Within DFT-r2SCAN, Ni on Mg's site in MgZn3Se4 (P-43m) (an ordered alloy) is found to have a Bader charge of the Ni atom in charge state +1 of 0.73 e, a Bader charge of the Ni atom in charge state 0 of 0.73 e and a Bader charge of the Ni atom in charge state -1 of 0.45 e. A top Ni atom (originally bonded to 5 F) carrying 1 PMe3 on NiF2(110) surface (1.20 nm² cell) was studied in r2SCAN+rVV10, where its net Bader charge on the Ni atom equals 1.27 e, its net Bader charge of all ligands equals 0.35 e, its outward relaxation of the Ni atom equals 0.21 Å, its smallest bond length linking the nickel atom to the surface equals 2.03 Å and its number of remaining Ni–surface bonds equals 5.